Simulation summary

1. In3AlSb3As (space group Cm): DFT-HSE06 ⟨d⟩ from the Sb site to its 4 NNs 2.785 angstrom
2. InAl3N3Sb (space group Pm): DFT-r2SCAN ⟨d⟩ from the Sb site to its 4 NNs 2.811 angstrom
3. InGaSbAs (space group Pm): DFT-r2SCAN ⟨d⟩ from the Sb site to its 4 NNs 2.708 angstrom
4. SrGeSb2O8 (space group C2/m): DFT-r2SCAN ⟨d⟩ from the Sb site to its 4 NNs 1.883 angstrom